{"compound": "MoReS4", "space_group": "R3m", "system": "external pressure of 1.5 GPa", "method": "rev-vdW-DF2", "electronic density of states near the Fermi level (within about 0.2 eV) [states/eV per atom]": 0.645}